Simulation summary

[r2SCAN+rVV10] SbAsS3 (space group Pnma): volume = 23.7 A^3/atom
[r²SCAN] chromium tin niobium oxide CrSnNbO6 (space group P42nm): density = 5.89 g/cm^3, E_compound − E_competing phases = 31 meV atom⁻¹, cohesive energy per atom = 5.76 eV atom⁻¹
[r2SCAN+rVV10] Cs2MgSiTe4 (space group P2/c): density = 4.22 g/cm^3, cohesive energy per atom = 3.18 eV atom⁻¹
[r2SCAN+rVV10] B2Br24Cl6F8GaRb31 (space group Cmm2): net spin moment = 0.00 μ_B/atom